DFT results

* bare Cu(111), I atom (bonded to Hf, and to 3 Cu of the surface; one of 2 alike) of intact adsorbed HfI4, coverage 1.14 per nm²: r2SCAN on r2SCAN+rVV10 geometries ground-state QTAIM charge of I -0.45 e, Bader atomic charge q(I) in the core-hole final state, hole charge counted -0.02 e, ΔN$_{Bader}$ of the adsorbate (core-hole state minus ground state, overestimates charge transfer) 0.72